TaNi5 (P-62m, #189), -4.5% uniaxial deformation along [0001], cell otherwise fixed by MACE-MPA-0 (machine-learned potential) => lowest q = 0 optical phonon frequency ν_opt (minus sign if imaginary) 144.8 1/cm
Ba2TlInBr5Cl (P1, #1) by DFT-PBEsol => lowest q = 0 optical phonon frequency ν_opt (minus sign if imaginary) 30.98 1/cm, mean high-frequency relative permittivity 3.546, mean long-wavelength refractive index 1.883
TiVC (P4/nmm) by MACE-MPA-0 (machine-learned potential) => lowest q = 0 optical phonon frequency ν_opt (minus sign if imaginary) 191.0 1/cm
In2Se5S (P1), -1% uniaxial strain along [001] by r2SCAN+D3(BJ) => lowest q = 0 optical phonon frequency ν_opt (minus sign if imaginary) 37.65 1/cm
BaZnO2 (Cmcm), at 5 GPa by DFT-PBEsol => lowest q = 0 optical phonon frequency ν_opt (minus sign if imaginary) 82.58 1/cm, mean phonon thermal conductivity κph at a temperature of 300 K 5.738 W/mK, average lattice thermal conductivity of the isotopically pure crystal at 300 K 5.780 W/mK
Ta3Nb3As3Sb2P (C2, #5), 6 GPa by DFT-PBEsol => lowest q = 0 optical phonon frequency ν_opt (minus sign if imaginary) 84.15 1/cm
TaIr2Cu (P4/mmm, #123) by DFT-PBEsol => lowest q = 0 optical phonon frequency ν_opt (minus sign if imaginary) 95.96 1/cm, basal-plane resistivity due to electron-phonon scattering at 300 K 10.56 uOhm cm, c-axis ρe-ph at 300 K 13.44 uOhm cm, λ 0.140, electronic mean free path ℓ at 300 K 26.59 nm
BaPtCd3 (I4mm, #107) by DFT (r2SCAN) => lowest q = 0 optical phonon frequency ν_opt (minus sign if imaginary) 53.67 1/cm
B2PSb (R3m) by SevenNet-l3i5+D3(BJ) (machine-learned potential) => lowest q = 0 optical phonon frequency ν_opt (minus sign if imaginary) 78.39 1/cm
MgYCo4 (F-43m, #216) by DFT-PBEsol => lowest q = 0 optical phonon frequency ν_opt (minus sign if imaginary) 143.4 1/cm
Ac2O3 (P-3m1, #164), 8 GPa by DFT (r2SCAN) => lowest q = 0 optical phonon frequency ν_opt (minus sign if imaginary) 88.38 1/cm
Pt2P3N (P21, #4), -1.5% [010] uniaxial strain by DFT (r2SCAN) => lowest q = 0 optical phonon frequency ν_opt (minus sign if imaginary) 117.7 1/cm